Computed values

- Nb$_2$Ta$_2$HfC$_5$ [No. 166], Ti substitutional on Ta (Ti$_{Ta}$), on 1 of 8 sublattice sites: DFT (PBEsol) near-Fermi-level density of states (DOS, window half-width ≈ 0.4 eV) 0.297 states/eV per atom
- Zr$_{12}$HfMg$_3$ [No. 123], neutral Zr-site vacancy (V$_{Zr}$) (site 2 of 5), 32-atom supercell: optB88-vdW near-Fermi-level density of states (DOS, window half-width ≈ 0.4 eV) 1.125 states/eV per atom
- HfCuAl5 [P4/mmm], neutral B interstitial, 28-atom cell: rev-vdW-DF2 near-Fermi-level density of states (DOS, window half-width ≈ 0.4 eV) 0.400 states/eV per atom
- Cu$_7$SrO$_{12}$ [No. 204]: HSE06 hybrid DFT near-Fermi-level density of states (DOS, window half-width ≈ 0.4 eV) 0.211 states/eV per atom